DFT results

wolframite-type manganese molybdate (P2/c) by r2SCAN -> total magnetic moment per atom 0.00 μ_B/atom
U2Ni21B6 (Fm-3m) by r2SCAN (remark: the magnetic order is undecided) -> total magnetic moment per atom 0.03 μ_B/atom